Simulation summary

compound & space group & system & theory & result \\
\hline
Pt2Mo-type MoNi2 & Immm & -1.5% biaxial strain in the (001) plane & LDA & density of states within about 0.2 eV of the Fermi energy 0.697 states/eV per atom; mean magnitude of the group velocity on the Fermi surface 3.846 10⁵ m/s \\
Sc2S & P-3m1 & +1.2% uniaxial strain along [1-100] & HSE & density of states within about 0.2 eV of the Fermi energy 0.807 states/eV per atom; mean magnitude of the group velocity on the Fermi surface 2.855 10⁵ m/s; E(ε) − E(0) 0.241 meV per atom; σ (uniaxial, tension positive) 1.030 GPa \\
W2NbIr & P42/mmc & - & r²SCAN & density of states within about 0.2 eV of the Fermi energy 1.068 states/eV per atom \\
BaCuPF & P4/nmm, tetragonal & - & r²SCAN & density of states within about 0.2 eV of the Fermi energy 0.338 states/eV per atom \\
Ta2NbGeSi5 & C2, monoclinic & - & LAK & density of states within about 0.2 eV of the Fermi energy 0.328 states/eV per atom \\
CaCuSiGe2 & I4mm & - & GGA-PBEsol & density of states within about 0.2 eV of the Fermi energy 0.224 states/eV per atom; orientationally averaged unscreened plasma frequency 5.501 eV; intraband plasma frequency ω_p (E ∥ ab) 6.481 eV; free-carrier plasma energy in the c direction 2.603 eV; (ρλ)_avg over directions 18.16 10⁻¹⁶ Ω m²; resistivity–mean free path product in the basal plane 13.61 10⁻¹⁶ Ω m² \\
SrRuP & P4/nmm, tetragonal & under biaxial strain of -0.8% in the (001) plane & SCAN & density of states within about 0.2 eV of the Fermi energy 0.506 states/eV per atom \\
SrLaAg2Bi2 & P-3m1 & - & LDA (VWN) & density of states within about 0.2 eV of the Fermi energy 0.431 states/eV per atom \\